Formula, Space group, Case, experimental value, Theory, Remark, Result
tetragonal Mg₇Sn(100), I4/mmm, 11.2 Å film, -, HSE06, doubtful, electronic density of states near the Fermi level (within about 0.2 eV) 0.402 states/eV per atom
PbTiO3, C2/m, "(010) surface, 7.6 Å film", PbTiO3 (P4mm): ionisation energy 6.9 eV (valence band maximum relative to vacuum), LDA, -, E_vac − E_VBM 5.5 eV
AgCuAl2Te4, I-42m, -, -, GGA-PBEsol, -, me* 0.09 m0
tetragonal LaRhNiSi₂, I4̄m2, -, -, MACE-MPA-0 (machine-learned potential), -, bulk elastic modulus 109 GPa
tetragonal CsKPdH₂(110), I4mm, 12.0 Å film, -, HSEsol, -, E_vac − E_CBM 1.4 eV
CdZn2HgSe3Te, Cm, -, -, Stillinger-Weber (force field), -, "G_VRH 26.62 GPa; Hill Young's modulus EH 69.52 GPa; frequency of the highest optical mode at Γ in the computed cell 304.5 1/cm; E_mix (ref. CdHg₃Se₃Te and CdZn₃Se₃Te, both R3m) 5.570 meV per atom; polycrystalline Poisson's ratio ν (Hill average) 0.306; polycrystalline P-wave velocity 3.889 km/s"
rhombohedral SrMg₂ScAu₄, R3̄m, "neutral Sc antisite on the Au site (Sc_Au) (4-fold site), 32-atom cell", -, LDA, -, electronic density of states near the Fermi level (within about 0.4 eV) 0.582 states/eV per atom
tetragonal InSn(110), I4₁/amd, 8.6 Å film, -, LDA, doubtful, electronic density of states near the Fermi level (within about 0.2 eV) 0.507 states/eV per atom
MoRhCo2, P3m1, "(11-20) surface, 6.6 Å film", -, r²SCAN, -, WF 4.2 eV
tetragonal Zr₂ZnIn(110), P4/mmm, 6.4 Å film, -, r2SCAN+D3(BJ), -, E_surf 1.7 J m-2
orthorhombic nickel monoboride, Pnma, -, -, r²SCAN, -, electronic density of states near the Fermi level (within about 0.4 eV) 0.392 states/eV per atom; G_VRH 122.8 GPa; Hill Young's modulus EH 320.6 GPa; polycrystalline Poisson's ratio ν (Hill average) 0.305; polycrystalline P-wave velocity 7.757 km/s; shear sound speed (polycrystalline) 4.106 km/s
Rb2K2Ag2AsP, Pm, -, -, WC, doubtful: it includes the strain energy of another functional's geometry, "E_mix (ref. RbKAgP and RbKAgAs, both P21/m) 0.605 meV per atom"
hexagonal HfCrAlC, P6̄m2, "neutral Al self-interstitial (Alᵢ), 32-atom cell", -, HISS, doubtful, net spin magnetisation per cell 18.02 Bohr magnetons
YTlSeTe, P-6m2, "(11-20) surface, 8.4 Å film", -, PET-OMAD-S (machine-learned potential), -, E_surf 0.5 J m-2
CrB-type niobium monoboride, Cmcm, "substitutional Ir on the Nb site (Ir_Nb), 1 in 14", -, GGA-PBEsol, -, substitution energy 1.9 eV
LaNbPO, P4/nmm, "S substituting for O, 1 in 8", -, mBEEF, doubtful: it includes the strain energy of another functional's geometry, substitution energy 4.6 eV
orthorhombic Pb₄CdS₅, Immm, -, -, GGA-PBEsol, -, direction-averaged hole mass mh (harmonic mean) 0.359 m0
RbNaCdO2, -, "(001) film, about 7 Å thick (on the ordered crystal's own axes), with Tl for the outermost Rb", -, GGA-PBEsol, -, nearest-neighbor distance averaged over all atoms 2.203 Å; height difference Δz between the highest and lowest atoms 5.319 Å; first-neighbor distance from a substitutional site to the film's host atoms 2.267 Å
rhombohedral Pt₃Te₈(0001), R3̄, 7.2 Å film, -, r2SCAN+SOC, -, electronic density of states near the Fermi level (within about 0.2 eV) 0.399 states/eV per atom
tetragonal mercuric sulfide(001), P4₂/mnm, 12.5 Å film, HgS (phase not stated): ionisation energy 5.9 eV (photoelectric threshold), HSEsol+SOC, -, E_vac − E_VBM 6.2 eV
tetragonal BaAg₂Al₂(100), P4/nmm, 6.9 Å film, -, HSEsol, -, WF 3.2 eV
monoclinic Fr₂Zn₂Te₃(010), C2/m, 4.5 Å film, -, HSE06, "doubtful: the cells may differ in a second way, such as a distortion that only some of them made, so their differences needn't come from the stated change", E_surf 0.1 J m-2
orthorhombic ScAsTe, Pnma, -, -, HSE06, -, lattice constant a 7.217 Å; cell length b 3.906 Å; c lattice constant 9.423 Å; calculated density 6.187 g/cc; nearest-neighbor distance averaged over all atoms 2.803 Å; average distance between Sc and its 9 nearest neighbours 2.982 Å
Pt8Ga, I4/mmm, "(110) surface, 11.7 Å film", -, HSE06, -, electronic density of states near the Fermi level (within about 0.2 eV) 0.702 states/eV per atom